amorphous SiO2 slab bearing 4.1 OH per square nanometer of surface, band of the rock of CH2 bonded to C and N (mixed with the rock of CH3 bonded to C; the lower in wavenumber of 2 such; 3 modes per cell) at the reacting site before the step O-H* + O-Hf(NEtMe)3* → (O)2Hf(NEtMe)2* + HNEtMe (earlier: Hf(NEtMe)4 binds at O-H and loses NEtMe as HNEtMe), cell covering 1.5 square nanometres; r²SCAN+rVV10 (remark: such values missed their lab check in r2SCAN+rVV10; one small patch, and a learned potential made the glass); harmonic freq. (intensity-weighted avg.): 794 cm^-1; harmonic vibrational frequency upon H-to-D isotopic substitution: 587 cm^-1